Simulation summary

Crystal	Symmetry	Case	Method	Remark	Net moment [μB per atom]
monoclinic Ag3Rh3Co6Al4 intermetallic	Cm	-	r²SCAN	-	0.69
tetragonal Sr2NiWO6 (strontium nickel tungsten oxide)	I4/m	under uniaxial strain of +2% in the [001] direction	PBEsol+U	-	0.20
Sc2ZrTiCo4	P4/mmm	+3.6% biaxial strain in the (100) plane	LDA	-	0.22
tetragonal MgFePd6 intermetallic	P4/mmm	under biaxial strain of -2% in the (001) plane	r²SCAN	-	0.57
Ti2CuAl3	P63/mmc	+2.4% shear strain between [11-20] and [0001]	GGA-PBEsol	-	0.11
rhombohedral La2FeRhO6 (lanthanum iron rhodium oxide)	R-3	-	GGA-PBEsol	-	0.50
monoclinic Sr2CuF8 (strontium copper fluoride)	C2/m	-	HSE12	-	0.09
tetragonal FeCo4Ga3 intermetallic	P4/mmm	-	LDA	-	0.64
CoPd5	Cmmm	at 7.5 GPa	optB88-vdW+SOC	-	0.60
Mo2Rh3Co3	Amm2	-	r²SCAN	-	0.36
SrRuTeO6	P-31c	-	GGA-PBEsol	-	0.22
tetragonal Ba2FeNbO6 (barium iron niobium oxide)	P4/mmm	P4/mmm configuration, 67% heteroatomic pairs	mBEEF	-	0.50
CmO2	Fm-3m	-1.5% biaxial strain in the (111) plane, other dimensions held	GGA-PBEsol	-	2.00
monoclinic MnPtSi2 (manganese platinum silicide)	P21	in the ferromagnetic phase	r²SCAN	-	0.51
FeCo3Pt3	R3m	on the lattice of FeCo3Ni3	GGA-PBEsol	doubtful	0.87
hexagonal U3RuRh2Sn3 intermetallic	P-6	-	PBEsol+SOC	-	0.53
Mg3HfTi2Ag6	Cmmm	+1% uniaxial strain along [100]	HSE06	-	0.27
tetragonal CrRhPtPd intermetallic	P4mm	-	HSE06	-	0.00
rhombohedral Nb2Fe3Ni intermetallic	R-3m	++− spin pattern	mBEEF	-	0.26
PbNiC2O6	R-3m	at 5 GPa	M05-2X	-	0.20
LaIrSbO6	P-31m	-	MS1	-	0.11
Hf4Fe3Co	Pmmm	-	GGA-PBEsol	-	0.12
orthorhombic Mn2SeTe	Pmmn	under biaxial strain of +1% in the (001) plane	r²SCAN	not the ground state	2.49
tetragonal BaCoS2	P4/nmm	-	GGA-PBEsol	-	0.03